compound  system  functional  remark  Ea,rev [eV]
bare GaAs(001)-c(4×4) (β structure)  reaction Si2H6(g) → SiH3* + SiH3* (dissociative adsorption) at the two atoms of one dimer (bare As and bare As), middle dimer in its block, cell area 1.28 nm²  RPBE//r2SCAN+rVV10  r2SCAN+rVV10 missed its lab check on barriers; other bonds change too  0.76